First-principles data

| compound | symmetry | system | method | remark | result |
|---|---|---|---|---|---|
| Cu (copper) | Fm-3m | molybdenum diffusion by exchange with a vacancy, on Cu's site, paired with a vacancy of Cu | optB86b-vdW on r²SCAN geometries | - | μ(Mo) at the transition state 0.0 μ_B |
| Ru | P63/mmc | solute Mo on the (0001) surface, unreconstructed, with the B step (close-packed, with a triangular microfacet), on the vicinal (01-19) surface with terraces 10.5 Å wide on average, between A and B steps in turn, one Mo per 8.1 Å of step, with Mo in place of a top-layer Ru atom in the terrace's middle | r²SCAN+rVV10 on rescaled PBEsol geometries | - | local magnetic moment on Mo 0.0 μ_B |
| RuAl | Pm-3m | Mo on Ru's site at the top of the slip by [001] on (110) | DFT-r2SCAN | this method probably overstates the magnetism | magnetic moment of Mo at the site nearest the fault plane 0.08 μ_B; magnetic moment of Mo far from the fault 0.01 μ_B |
| WSi2 | I4/mmm | Mo migration by the interstitial mechanism | DFT-r2SCAN | - | local magnetic moment on Mo in the most stable configuration 0.0 μ_B; defect-induced volume change upon relaxation, lowest-energy state 27.7 Å^3; shortest Mo–Si interatomic distance in the most stable configuration 2.35 Å; shortest Mo–W interatomic distance in the most stable configuration 2.49 Å |
| Ta2C (tantalum hemicarbide) | P-3m1 | molybdenum diffusion by exchange with a vacancy, on Ta's site, paired with a vacancy of Ta | DFT-r2SCAN | - | μ(Mo) at the transition state 0.0 μ_B; relaxation volume at the saddle point -3.9 Å^3; d_min(Mo-Ta) at the TS 2.70 Å; d_min(Mo-C) at the TS 2.89 Å |